DFT results

With PET-MAD-S 1.6 (machine-learned potential), we obtain for TcO3 in Pm-3m, cubic a cell volume per atom of 13.0 Å^3/atom.